DFT results

| Formula | Space group | Functional | Energy of formation [eV/atom] |
|---|---|---|---|
| trigonal Rh-Cu compound Rh5Cu | P-3m1 | PBEsol | 0.03 |